Formula; System; Method; Remark; Result
N_i near the a-HfO2/a-In3GaZn2O8 interface; 0.6 Å into the amorphous In3GaZn2O8 from interface 2, bonded to 2 O at charge +3, bonded to 2 Hf + 1 In + 1 O at charge -1; TASK; "one site in one model; a metastable level in HSE06; the glass itself may hold the carrier; includes a wider rearrangement of the stack; not converged with the cell's size; the same calculation in HSE06 missed its lab check"; +2/0 trap level above the valence band edge of amorphous In3GaZn2O8 0.80 eV
carbon substituting for oxygen together with added hydrogen near the amorphous Al2O3/amorphous In3GaZn2O8 interface; within non-crystalline Al2O3, 0.3 Å from interface no. 1; TASK; "one site in one model; one charge is only metastable; the glass itself may hold the carrier; includes a wider rearrangement of the stack; its depth differs with its charge; the same calculation in HSE06 missed its lab check"; "+3/-1 trap level above the valence band edge of amorphous In3GaZn2O8 2.09 eV; +1/0 trap level above the valence band edge of amorphous In3GaZn2O8 2.31 eV"